Computed values

Q: What does LDA give for ZnNiO2 (space group R-3m) (remark: doubtful: it includes the strain energy of another functional's geometry)?
A: The formation energy is -1.33 eV/atom.

Q: What does EAM (force field) give for PtNi5Al2 (space group R-3m)?
A: The bulk modulus is 142 GPa.